- tetragonal As2Ni7Te in I4/mmm: PET-OMat-S (machine-learned potential) atomic volume 13.4 Å³ per atom
- Ga3AlP3As in Pm, neutral P vacancy (next to 4 Ga), 32-atom cell: WC calculated maximum gap around the Fermi energy 0.382 eV, calculated energy separation between the highest filled and lowest empty states 0.000 eV
- rhombohedral AuV6 in R-3: HSE average DOS within approximately ±0.2 eV of the Fermi level 0.618 states/eV per atom
- Hf5Sn3B4N4 in Cm: GGA-PBEsol average nearest-neighbor distance around Hf (CN = 5) 2.286 Å, average nearest-neighbor distance around Sn (CN = 5) 2.729 Å
- rhombohedral F6MgSn(11-20) slab in R-3, 13.3 Å film: r²SCAN E_vac − E_CBM 4.22 eV
- Pd3AuSb8 in R-3, (0001) surface, 3.8 Å film: r2SCAN+SOC average DOS within approximately ±0.2 eV of the Fermi level 0.384 states/eV per atom
- tetragonal Al4Co3Cu in P4/mmm: MACE-MPA-0 (machine-learned potential) (remark: without LO-TO splitting) highest-frequency Γ mode without LO–TO splitting 362 cm^-1
- orthorhombic Al5Ti in Cmmm, neutral H at an interstitial site, 36-atom cell, Al-rich: AM05 (remark: doubtful: it includes the strain energy of another functional's geometry) defect formation enthalpy ΔHf 0.39 eV
- monoclinic AlNi6Tl3Y2 in C2/m: GGA-PBEsol atomic volume 16.7 Å³ per atom
- triclinic Al2AsGa3InSb5 in P1: r²SCAN atomic volume 28.9 Å³ per atom
- trigonal Cd2Hg2SSe3(11-20) slab in P3m1, 10.7 Å film: HISS ionization potential (IP) 6.39 eV
- orthorhombic Pd4SiSr in Pmma, Ba atom occupying a Sr lattice site, 1 in 4: HSE average DOS within approximately ±0.4 eV of the Fermi level 0.249 states/eV per atom
- tetragonal O5Sc2V in I-4: HSE12 (remark: doubtful) calculated maximum gap around the Fermi energy 2.368 eV
- stannite Cu2HgSnTe4, W atom occupying a Sn lattice site, 1 in 4: BLYP (remark: doubtful: the moment doesn't fit the electron count, so bands are partly filled on this k-mesh) total magnetic moment per cell 0.660 Bohr magnetons, largest on-site spin moment 0.578 Bohr magnetons
- trigonal PtSSe3Sn in P3m1, neutral missing Sn atom, 24-atom cell: r2SCAN+D3(BJ) average outward displacement of the defect's nearest neighbors -0.006 Å, maximum host-atom displacement 0.160 Å
- GaS in R-3m, Ti substituting for Ga, 1 in 14: rVV10 total magnetic moment per cell 1 Bohr magnetons, largest on-site spin moment 0.711 Bohr magnetons